Calculated properties

r2SCAN+rVV10 predicts that perovskite CaTiO₃:Pb (1 Pb_Ca per 8 f.u.) (under stress-free conditions) (remark: not checked against measurements; the perovskite cell's tilts and polarity may come from its cation order) has an energy of formation from the perovskites, 0.875 CaTiO₃ + 0.125 PbTiO₃ of 53.0 meV per formula unit.